Simulation summary

r2SCAN+rVV10 run on a free-standing (100) film of 8 cation layers cut from tetragonal (P42/nmc) ZrO2, indexed on a 3.6 × 3.6 × 5.2 Å cell, with 1 HCl taken up on each face per 37 Å² cell (remark: not checked against measurements) finished: specific surface energy (mean of both faces, relative to the crystal and free HCl at 0 K) = 0.71 J/m², energy above the monoclinic bulk (space group P21/c), with HCl referenced to the free molecule at 0 K = 269.4 meV per cation, parent-crystal ΔE vs. bulk monoclinic (P21/c) = 60.9 meV per cation
r2SCAN on r2SCAN+rVV10 geometries run on slab model of the antipolar orthorhombic Pbca Hf0.5Zr0.5O2 (011) surface (free-standing, 5 cation layers), Miller indices referred to a 10.0 × 5.2 × 5.1 Å cell, alternating Hf and Zr planes, clean surface (remark: not checked against measurements; it may have no barrier to the lower form; only metastable) finished: specific surface energy (mean of both faces) = 1.83 J/m², total energy relative to the bulk m-phase (P21/c) = 873.7 meV per cation, magnitude of the vacuum-level step across the film = 0.57 eV